Bi2Si2O7 (space group No. 12) (-0.5% biaxial strain parallel to (001)) was studied in MACE-MPA-0 (machine-learned potential), where its energy relative to the unstrained cell equals 0.353 meV/atom and its mean in-plane stress, positive in tension equals -0.784 GPa.
ScNb2O6 (space group No. 4) (uniaxial strain ε = +1% along [100]) was studied in PET-OMat-S (machine-learned potential), where its energy relative to the unstrained cell equals 0.546 meV/atom and its uniaxial stress, positive in tension equals 1.427 GPa.
foordite SnNb2O6 (+1.5% biaxial strain parallel to (001)) was studied in PBEsol, where its energy relative to the unstrained cell equals 3.502 meV/atom and its mean in-plane stress, positive in tension equals 3.082 GPa.
Co4N (space group No. 221) (uniaxial strain ε = +1% along [001]) was studied in SevenNet-l3i5 (machine-learned potential), where its energy relative to the unstrained cell equals 0.414 meV/atom and its uniaxial stress, positive in tension equals 1.284 GPa.
BaCuPS4 (space group No. 82) (+1.5% biaxial strain parallel to (001)) was studied in r2SCAN, where its energy relative to the unstrained cell equals 1.343 meV/atom and its mean in-plane stress, positive in tension equals 0.585 GPa.
Within SevenNet-0 (machine-learned potential), CuAgAl2Te4 (space group P1) (+3% biaxial strain in the (001) plane) is found to have an energy relative to the unstrained cell of 10.24 meV/atom and a mean in-plane stress, positive in tension of 1.833 GPa.
cubic perovskite SrSnO3 (+3% equibiaxial strain in (111), other strain components zero) was studied in CHGNet 0.3.0 (machine-learned potential), where its energy relative to the unstrained cell equals 22.86 meV/atom and its mean in-plane stress, positive in tension equals 7.866 GPa.
GeSi2O6 (space group No. 21) (-1.6% biaxial strain parallel to (001)) was studied in PET-OMAD-S (machine-learned potential), where its energy relative to the unstrained cell equals 2.549 meV/atom and its mean in-plane stress, positive in tension equals -1.751 GPa.